DFT results

cubic yttrium oxide, Cu atom occupying an Y lattice site (Cu_Y), charge 0, spin 1, on the Y site with 6 O at a mean 2.28 Å, about S6 symmetry, nucleus: Y with 6 O at 2.25 to 2.32 Å, 3.44 Å from the atom with the most spin, mean of 6 alike
functional: HSE
remark: hardly checked against measurements for such a metal; the isotropic part lacks core polarization
yttrium-89 principal hyperfine coupling closest to zero: 0.85 MHz
intermediate-magnitude principal component of A(⁸⁹Y): 1.17 MHz
largest-magnitude principal component of A(⁸⁹Y): 1.32 MHz

AlN(10-10), with one OH on each top Al and one H on each top N, after adsorbing 8.6 HCl per nm², 0.93 nm² cell
functional: HSE06//r²SCAN+rVV10
remark: a rebuilt layer, which a real surface needn't reach; the starting surface has a lower form
E_HOMO of the slab's top half (vs. vacuum level): -7.12 eV
lowest unoccupied state in the upper half of the slab, referenced to the vacuum level: -2.43 eV

amorphous In-Ga oxide (In:Ga = 1:1), Ga atom (bonded to 4 O; 3.49 Å from the defect) at an O vacancy (charge +2; the missing O was bonded to 3 In and 1 Ga; nearest metals In at 2.0 Å, In at 2.1 Å, Ga at 2.3 Å, In at 2.5 Å and Ga at 3.3 Å)
functional: r²SCAN
remark: not checked against measurements; a learned potential made the glass; without the cell's charged background, about 0.2 eV higher per unit of positive charge; with the core hole its sign may differ
initial-state Ga 1s binding energy relative to the average for gallium in the defect-free film: 0.13 eV
initial-state gallium 1s core-electron binding energy minus that of the same atom without the defect: 0.12 eV

a-In-Zn-O (cation ratio In:Zn = 1:2), In atom (with a share of the trapped electrons; neighbours O at 2.08, 2.19 and 2.26 Å; nearest metal Zn at 2.62 Å; 3.16 Å from the defect) at interstitial H (charge -1; as a hydroxyl; nearest metals Zn at 2.4 Å, Zn at 2.5 Å, Zn at 2.5 Å, Zn at 2.5 Å and In at 3.1 Å)
functional: HSE06 ΔSCF on r²SCAN geometries
remark: not checked against measurements; a learned potential made the glass; it may ionize in a larger cell; metals trap two of the electrons, and in HSE06 such forms are almost never as stable as charge +1; includes a lasting rearrangement of the glass; without the cell's charged background, about 0.2 eV higher per unit of positive charge
ΔE_B(In 3d) with respect to the pristine-film In average: -0.53 eV

zinc-blende boron arsenide, vacancy–Si defect pair (Vac_B–Si_B), charge -2
functional: r²SCAN
remark: such values missed their lab check, which had only other elements; one k-point can split like atoms by about 0.3 eV
ΔE_B(B 1s) relative to the perfect crystal (initial state, mean of 2 atoms 2.9 Å from the defect centre): -0.83 eV
ΔE_B(B 1s) relative to the perfect crystal (initial state, mean of 2 atoms 3.8 Å from the defect centre): -0.96 eV
ΔE_B(B 1s) relative to the perfect crystal (initial state, mean of 4 atoms 4.4 Å from the defect centre): -0.95 eV
B 1s E_B(defective) − E_B(pristine) in the initial-state picture for an atom 5.0 Å from the defect centre: -0.97 eV

a vacancy of In beside an adatom of H in free-standing monolayer InSe
functional: HSE
remark: a lower bound, as the guest's own compounds aren't counted; not checked against measurements
E_form of the neutral defect, In-rich, H reference: H2 gas: 2.08 eV
E_form of the neutral defect, Se-rich, H reference: H2 gas: 0.79 eV

the reaction SiHCl3* → SiHCl2* + Cl* on Co/Si-terminated CoSi(100) precovered with 13.7 Si per nm², 1.17 nm² cell
functional: RPBE//rev-vdW-DF2
remark: not checked against measurements
ΔE of reaction with adsorbates at infinite separation: -1.31 eV

atomic O adsorbed on Ru(10-15) precovered with 1.8 PhEt per nm², 1.69 nm² cell, PhEt: ethylbenzene
functional: RPBE//rev-vdW-DF2
remark: the same calculation in rev-vdW-DF2 missed its lab check on clean surfaces; the clean surface's cell may differ in width
adsorption energy difference from the bare surface (positive if weaker): -0.23 eV

Ru(PF3)3 adsorbed on the Al/Ru-terminated RuAl(110) surface
functional: rev-vdW-DF2
Bader charge on the adsorbate (net): -0.80 e
ΔΦ_ads at an area of 1.77 nm² per adsorbate: 0.41 eV
wavenumber of the stiffest harmonic adsorbate mode: 837 cm^-1

amorphous In-Ga-Zn oxide (In:Ga:Zn = 1:3:2), Ga atom (neighbours O at 1.83, 1.83, 1.85 and 1.95 Å; nearest metal Ga at 2.95 Å; 2.27 Å from the defect) at interstitial H (charge +1; as a hydroxyl; nearest metals Ga at 2.3 Å, Zn at 2.4 Å, Zn at 2.5 Å, Zn at 2.7 Å and Ga at 2.9 Å)
functional: LAK on r²SCAN geometries
remark: such values missed their lab check; a learned potential made the glass; includes a lasting rearrangement of the glass
C_Q(⁷¹Ga): 26.1 MHz
η_Q: 0.48

In-Ga-Zn oxide (amorphous, 1:1:2 metal atomic ratio), In atom (bonded to 5 O; to 6 O without the defect; 2.44 Å from the defect) at an O vacancy (charge 0; the missing O was bonded to 2 In and 2 Zn; nearest metals Zn at 1.6 Å, In at 1.9 Å, In at 2.4 Å, Zn at 2.6 Å and Ga at 3.3 Å)
functional: r²SCAN
remark: not checked against measurements; a learned potential made the glass; with the core hole its sign may differ
initial-state In 1s binding energy relative to the average for indium in the defect-free film: 0.32 eV
initial-state indium 1s core-electron binding energy minus that of the same atom without the defect: 0.22 eV

hydroxylated (0001) surface of α-Al2O3 with a bridging OH density of 15.3 nm⁻², C atom (in C10H14IrO4; bonded to O and 2 C; C-O 1.25 Å, C-C 1.42 to 1.52 Å; one of 2 alike) of the adsorbed product of the step O-H* + Ir(acac)3 → O-Ir(acac)2* + Hacac, coverage 0.73 per nm²
functional: r²SCAN ΔSCF on r²SCAN+rVV10 geometries
remark: its lab check passed, but had no case like this; the product may have lower forms
binding energy E_b of the carbon 1s level with respect to the vacuum level of the surface without adsorbates (calibrated to one measured line): 290.16 eV